DFT results

Calculations on a Mo atom (bonded to 2 O at 2.06 to 2.15 Å and 6 Mo at 2.51 to 3.19 Å; in the electrode's outer plane) in a stack of a-Al₂O₃ between two Mo(110) contacts (6.2 extra O/nm²) with PBEsol ΔSCF on r2SCAN geometries (remark: atoms' shifts narrowly missed their lab check; one small model of the interface; the stack has a lower, rebuilt form) yield a core-level Mo 3d5/2 binding energy (from the Fermi level, calibrated to one measured line) of 228.45 eV, a core-level Mo 3d binding-energy shift (relative to the mean line inside the electrode) of 0.32 eV, an initial-state part of the Mo 3d shift (relative to the mean line inside the electrode) of 0.42 eV and a final-state (screening) part of the Mo 3d shift (relative to the mean line inside the electrode) of -0.10 eV.